Calculations on rhombohedral PbZn3S2Te2 (R3m, no. 160) with PET-OMat-S (machine-learned potential) yield a formation energy of -0.48 eV per atom. Calculations on tetragonal SrPt3P (I4mm, no. 107) with HSE06 hybrid DFT yield a formation energy of -0.92 eV per atom.